Simulation summary

With DFT (PBEsol), we obtain for tetragonal Pd$_4$GeSi (P4/mmm, no. 123) a lowest optical phonon at the zone centre (negative if imaginary) of 102.1 cm⁻¹, a resistivity from phonons at 300 K (in the basal plane) of 8.284 μΩ cm, a resistivity from phonons at 300 K (along c) of 5.443 μΩ cm, an electron-phonon coupling constant λ of 0.289 and an electrons' mean free path at 300 K of 19.85 nm.
With PET-OMat-S (machine-learned potential), we obtain for rhombohedral Mg$_7$S$_3$SeTe$_3$ (R3m, no. 160) a volume of 28 Å³/atom.
Calculations on tetragonal In$_2$CuPd (P4/mmm, no. 123) with PET-OMat-S (machine-learned potential) yield a lowest optical phonon at the zone centre (negative if imaginary) of 81.99 cm⁻¹.
With hybrid DFT (HSE06), we obtain for orthorhombic CdMg$_5$TeS$_2$Se$_3$ (Pmm2, no. 25) a mean distance from Te to its 6 nearest neighbours of 2.857 Å.
With PET-MAD-S 1.6 (machine-learned potential), we obtain for tetragonal B$_2$PAs (I$\bar{4}$2d, no. 122) (-4.5% [110] uniaxial strain) an energy relative to the unstrained cell of 28.11 meV/atom and a uniaxial stress, positive in tension of -16.37 GPa.
Calculations on TiRhAu (C2/c) with HISS yield a bulk modulus of 207 GPa.
Calculations on orthorhombic AlBNP (Pmm2, no. 25) (uniaxial strain ∥ [001]: +2.4%, transverse dimensions constant) with hybrid DFT (HSE06) yield a density of states within about 0.2 eV of the Fermi level of 0.152 states/eV per atom and a mean Fermi velocity of 9.080 10⁵ m/s.
With HISS, we obtain for monoclinic BiSb$_3$S$_4$Te$_2$ (Cm, no. 8) (+2% [010] uniaxial strain) a theoretical band gap of 1.0 eV.